titanium mononitride in Fm$\bar{3}$m, #225, A step, running along a close-packed direction and exposing a square microfacet, on N-terminated (111) terraces, no reconstruction, monolayer-high; GGA-PBEsol (remark: the same calculation in r2SCAN+rVV10 missed its lab check; the unreconstructed terrace may be unstable against steps); line energy of an isolated step (extrapolated from terraces 4.3 to 12.0 Å wide): -322.2 meV/Å